Calculated properties

r²SCAN run on CdBeS₂ [I-42d] finished: ΔHf = -0.98 eV/atom